DFT results

Within DFT (r2SCAN), LaRu (Pnma) is found to have a calculated energy gap of 0.00 eV.
Ca2ScMoO6 (P21/c) was studied in hybrid DFT (HSE06), where its calculated energy gap equals 1.16 eV.
vanadium(III) metaphosphate (VP$_3$O$_9$) (P2$_1$2$_1$2$_1$) was studied in r2SCAN+U, where its calculated energy gap equals 1.79 eV.
Ti$_3$O$_5$F (P$\bar{1}$) was studied in hybrid DFT (HSE06), where its calculated energy gap equals 1.51 eV.
Within DFT (r2SCAN), Sc$_2$GeN (P6$_3$/mmc) is found to have a calculated energy gap of 0.00 eV.
Within hybrid DFT (HSE06), SiTeS (P21/c) is found to have a calculated energy gap of 2.68 eV.
Within DFT (r2SCAN), Pd4GeSi (Pnma) is found to have a calculated energy gap of 0.00 eV.
Ra2AmSbO6 (R-3m) was studied in hybrid DFT (HSE06), where its calculated energy gap equals 2.66 eV.
Within hybrid DFT (HSE06), Ag$_3$PbCl$_2$F$_6$ (C2/m) is found to have a calculated energy gap of 0.00 eV.
Ba2Mn2PuN6 (R-3m) was studied in DFT (r2SCAN), where its calculated energy gap equals 0.00 eV.
Within DFT (r2SCAN), Y8PdAg2 (C2/m) is found to have a calculated energy gap of 0.00 eV.
Within GW (G0W0 from r2SCAN), BaCa2V2O8 (R-3) is found to have a calculated energy gap of 6.16 eV.